Simulation summary

SrRe₂P₂ (I4/mmm, no. 139), non-spin-polarized; r2SCAN meta-GGA; volume 19 Å³/atom
MnOF (P4₁2₁2, no. 92); r2SCAN+U; density 4.62 g/cm³
P₄O₉ (R3̄c, no. 167); r2SCAN+rVV10; energy of formation -2.0 eV/atom
HfNiSi (Pnma, no. 62), non-spin-polarized; r2SCAN meta-GGA; density 10.18 g/cm³; cohesive energy 6.14 eV/atom; states at Fermi level 0.122 per eV per atom
CuSbS₂ (Pnma, no. 62); an optimally tuned hybrid (PBE-based); tuned share of exact exchange at short range 21.1 %; spread of the Wannier function that it's tuned on 2.99 Å²
LiBePO₄ (I4̄, no. 82); r2SCAN0; calculated least direct gap 10.49 eV; density 2.71 g/cm³; energy above competing phases 27 meV/atom
MnSO₃·H₂O (Ama2, no. 40); r2SCAN+U; energy of formation -1.5 eV/atom
ScRu₂Si₂ (Pbcm, no. 57), non-spin-polarized; r2SCAN meta-GGA; energy of formation -0.8 eV/atom